- Zr2Hf3N4 [C2/m], -2.4% biaxial strain parallel to (001): MACE-MPA-0 (machine-learned potential) mean atomic volume 13 Å³/atom
- B3N2As [R32], -0.75% biaxial strain parallel to (0001): rVV10 calculated bandgap 1.0 eV
- MgBaNH [P63mc]: GGA-PBEsol mean atomic volume 18 Å³/atom
- Cd2ZnC10N4O8H14Cl4 [P-1]: r²SCAN Debye temperature (elastic) 264.3 K
- Nb2Se [P4/nmm], +1% biaxial strain parallel to (001): HSE06+D3(BJ) calculated bandgap 0.0 eV
- ZrAu2Al [P63/mmc], -2.4% biaxial strain in the (0001) plane: GGA-PBEsol mean atomic volume 18 Å³/atom
- InNi4Lu2Si3 [P-4m2]: TASK DOS within ~0.2 eV of E_F 0.472 states/eV per atom
- Mo4SeTe7 [P3m1], -3.6% biaxial strain in the (0001) plane: r²SCAN+rVV10 (remark: doubtful: two programs disagree under rev-vdW-DF2) electron effective mass m* 0.48 m0